DFT results

compound	symmetry	system	theory	remark	substitution energy [eV]
D022 TaAl3	-	mercury dopant on an aluminum site (site 1 of 2), 1 out of 27	GGA-PBEsol	-	1.15
HfZrSe2Te2	P-3m1	Bi substituting for Se (next to 3 Hf), 1 in 16	rVV10	-	2.43
Na3InCl6	R-3	Te substituting for Cl, 1 in 18	SCAN	doubtful: it includes the strain energy of another functional's geometry	3.27
stannite-type Cu2ZnGeTe4	-	rhenium dopant on a germanium site, 1 out of 5	HSE	doubtful: it includes the strain energy of another functional's geometry	2.74
Nb3CN2	R32, rhombohedral	tantalum dopant on a niobium site (site 1 of 2), 1 out of 24	PET-OMat-S (machine-learned potential)	-	-0.18
RuRh5Al6	Immm	Ga substituting for Al (next to 6 Rh and 2 Ru), 1 in 12	r²SCAN	-	0.87
In3SbS6	P21/m	Si substituting for Sb, 1 in 4	r²SCAN	-	0.53
Co2AuCu3Sn6	P312, trigonal	iron dopant on a cobalt site (next to 2 Cu and 6 Sn), 1 out of 6	MACE-MPA-0 (machine-learned potential)	-	0.61